DFT results

r²SCAN+rVV10 run on trigonal Te in P3₁21, Fe at an interstitial site (Feᵢ) finished: dNN(Fe–Te) at q = +2 = 2.59 Å, dNN(Fe–Te) at q = +1 = 2.53 Å, dNN(Fe–Te) at q = 0 = 2.42 Å
DFT-HSE06 run on zinc-blende Si₀.₅Ge₀.₅, complex of a Sb-on-Si substitution and a Si-site vacancy (Sb_Si–V_Si), an ordered alloy, net spin 0 μB at charge +1 and 1 μB at charge 0 (remark: the same atoms are lower as another defect; the spin is unsure; from an extrapolated curve; such barriers missed their lab check, and real ones can be far lower) finished: classical electron capture barrier at charge +1 from the configuration coordinate diagram = 0.96 eV
r²SCAN ΔSCF on r²SCAN+rVV10 geometries run on bare (101̄0) face of GaN, surface Ga atom (bonded to 3 N, and to F of the adsorbate; 0.1 Å below the adsorbate-free surface's top heavy atom; Ga-N 1.83 to 1.93 Å, Ga-adsorbate F 1.98 Å) beside intact adsorbed WF6, coverage 1.01 per nm² (remark: its lab check passed, but had no case like this; partly dissociated, with a bond stretched by over 18%) finished: Ga 2p3/2 BE shift from the substrate signal = 0.52 eV, Ga 2p3/2 CLS in the initial-state approximation, relative to the substrate peak = 0.22 eV, final-state (screening) contribution to the Ga 2p3/2 binding energy shift from the substrate line = 0.30 eV
PBE0-D3(BJ)/SMD//B3LYP-D4 with no outer waters run on aqueous half-reaction [WO2F(OH)2(H2O)]⁻ + H⁺ + e⁻ ⇌ [WOF(OH)3]⁻ + H2O (remark: the same calculation in ωB97M-V/SMD missed its lab check; the method's mean absolute error on like measurements is 0.38 V) finished: standard half-cell reduction potential versus SHE = -0.41 V